Computed values

- CdHg₄Se₃Te₂ (#5), point defect Cl_Se (site 1 of 3), 1 in 9: HSE06 theoretical HOMO-LUMO gap 0.000 eV
- SnGe₅ (#25), point defect V_Sn⁰, 24-atom cell, Sn-rich: LDA E_form 2.38 eV